Within BEEF-vdW, Pt7Al (space group Fm-3m) is found to have a density of states within about 0.4 eV of the Fermi level of 1.049 states/eV per atom.